First-principles data

crystal  symmetry  system  functional  remark  result
gas-phase reaction SiH3Cl → SiH2 + HCl  -  -  r2SCAN-D4//ωB97M-V  not checked against measurements; the saddle lies below the separated products  ΔH^‡(298 K), single step 289.6 kJ mol⁻¹
alpha-quartz SiO$_2$  P3$_2$21  As at the O position (AsO), net spin moment: 1 μB for charge +2, 0 μB for charge +1, metastable defect configuration for charge +2  HISS  the spin is unsure; a lower state was found; such values missed their lab check  E$_{em}$ for electron capture at q = +2 (vertical, if radiative) 5.54 eV; vertical absorption energy for exciting an electron from the defect at charge +1 to the conduction band 8.92 eV; classical (Franck-Condon) emission energy for radiative hole capture at charge +1 0.05 eV; E$_{abs}$ for hole photoemission to the valence band from q = +2 (vertical) 3.44 eV
CH$_3$CNCH adsorbed on the Al/Ir termination of IrAl(110)  -  -  rev-vdW-DF2  -  minimum bond length from adsorbed-species carbon to surface iridium 1.99 Å; max. C-H bond length (adsorbate) 1.11 Å; max. C-N bond length (adsorbate) 1.34 Å; r(C–C) within the adsorbate 1.51 Å
gaseous NHBr⁻  -  triplet, in loosely held pieces, anion of: bromohydridonitrogen  ωB97X-D3(BJ)  -  charge on the N atom from Hirshfeld population analysis (HPA) -0.21 e; charge on the H atom from Hirshfeld population analysis (HPA) 0.07 e; charge on the Br atom from Hirshfeld population analysis (HPA) -0.85 e; N Hirshfeld spin population 1.90; H Hirshfeld spin population 0.10; Br Hirshfeld spin population 0.00
InGaZnO$_4$ with an amorphous structure  -  O atom (bonded to 1 In and 2 Ga; 2.51 Å from the defect) at an O vacancy (charge 0; the missing O was bonded to 3 In and 1 Ga; nearest metals In at 1.9 Å, In at 2.0 Å, In at 2.5 Å, Ga at 2.5 Å and Ga at 2.9 Å)  r²SCAN  not checked against measurements; a learned potential made the glass; with the core hole its sign may differ  ΔE$_B$(O 1s, initial state) with respect to the pristine-film O average 0.43 eV; defect-induced initial-state shift in the O 1s binding energy of the same atom 0.23 eV
wurtzite AlN with 8.33% Zn and 8.33% Zr on the cation sublattice  -  (0001) epitaxial film, +3% biaxial strain, alloy modeled by one Al$_{40}$Zn$_4$Zr$_4$N$_{48}$ SQS  PBEsol  not checked against measurements  piezoelectrically stiffened longitudinal sound velocity along the c axis 8.65 km/s
non-crystalline Ga-Zn oxide of metal composition Ga:Zn = 5:1  -  O atom (bonded to 1 Ga and 2 Zn; 3.59 Å from the defect) at interstitial H (charge +1; as a hydroxyl; nearest metals Zn at 2.4 Å, Ga at 2.6 Å, Ga at 2.6 Å, Zn at 2.8 Å and Zn at 2.8 Å)  r²SCAN  not checked against measurements; a learned potential made the glass; without the cell's charged background, about 0.2 eV higher per unit of positive charge; with the core hole its sign may differ  ΔE$_B$(O 1s, initial state) with respect to the pristine-film O average -0.16 eV; defect-induced initial-state shift in the O 1s binding energy of the same atom 0.35 eV
B2 adsorbed on Mo(110)  -  -  rev-vdW-DF2  -  q$_{Bader}$(ads) -1.07 e; work function change upon adsorption at one adsorbate per 1.12 nm² 0.21 eV; largest harmonic frequency of the adsorbed species 1047 cm-1
polar orthorhombic (Pca21) HfO$_2$ with Si on 3.12% of the cation sites  -  zero stress, one Hf$_{31}$SiO$_{64}$ special quasirandom structure (SQS)  LDA  not checked against measurements  isotropic aggregate bulk modulus, (K$_V$ + K$_R$)/2 225 GPa; G$_{VRH}$ 112 GPa
amorphous In-Ga oxide (In:Ga = 1:5)  -  O atom (bonded to 2 In and 2 Ga; 3.07 Å from the defect) at interstitial H (charge -1; as H on metal; nearest metals Ga at 1.6 Å, Ga at 2.0 Å, Ga at 2.4 Å, In at 3.1 Å and Ga at 3.2 Å)  r²SCAN  not checked against measurements; a learned potential made the glass; usually not the lowest form at this charge; without the cell's charged background, about 0.2 eV higher per unit of positive charge; with the core hole its sign may differ  ΔE$_B$(O 1s, initial state) with respect to the pristine-film O average -0.08 eV; defect-induced initial-state shift in the O 1s binding energy of the same atom 0.08 eV
non-crystalline In-Zn oxide of metal composition In:Zn = 5:1  -  O atom (bonded to 3 In and 1 Zn; 3.22 Å from the defect) at an O vacancy (charge +2; the missing O was bonded to 3 In and 1 Zn; nearest metals Zn at 2.5 Å, In at 2.6 Å, In at 2.7 Å, In at 2.7 Å and In at 3.0 Å)  r²SCAN  not checked against measurements; a learned potential made the glass; without the cell's charged background, about 0.2 eV higher per unit of positive charge; with the core hole its sign may differ  ΔE$_B$(O 1s, initial state) with respect to the pristine-film O average 0.78 eV; defect-induced initial-state shift in the O 1s binding energy of the same atom 0.65 eV
the intermediate in the aqueous cleavage of the Si-Si bond of Si(OSiH3)(SiH3)(OH)-SiH3 (a cluster model of silicon with oxygen) by F⁻  -  3 further explicit waters, etchant at 1 mol/L, associative path; at this point: adduct  ωB97M-V/SMD//B3LYP-D4  -  Wiberg bond index of the Si–Si bond to the leaving group 0.90; IAO charge on the central Si atom 1.13 e; IAO atomic charge on the departing Si atom 0.30 e; Wiberg bond order (WBO) of the new silicon–fluorine bond 0.37